Calculated properties

| Compound | Space group | Functional | Result |
|---|---|---|---|
| NiAg2Na2Cl6 | C2/m | HSE06 | computed minimum direct energy gap 3.63 eV |
| Ca2AgZn2 | C2/c | r2SCAN | enthalpy of formation -0.27 eV per atom |
| MgAuGe | F-43m | r2SCAN | N(EF) with SOC 0.34 per eV per atom |
| C12H13F3N2O5 | P1 | r2SCAN+rVV10 | computed minimum direct energy gap 2.61 eV |
| CaSi2 | P6_3mc | r2SCAN | CIELAB lightness L* 71; CIELAB a* 1; CIELAB yellow-blue coordinate b* -7; chroma in the CIE L*a*b* colour space 7 |
| LaRhB2O6 | R-3 | HSE06 | computed minimum direct energy gap 3.98 eV; computed SOC-corrected band gap 3.79 eV |
| Rh5Mo3 | Amm2 | r2SCAN | enthalpy of formation -0.22 eV per atom |
| BiBaBS4 | C2/m | r2SCAN | hydrostatic pressure coefficient of the energy gap -109 meV/GPa; computed band-gap deformation potential dE_g/d ln V 2.57 eV; computed volume deformation potential of the minimum direct band gap 2.28 eV; bulk modulus under hydrostatic loading 23.5 GPa |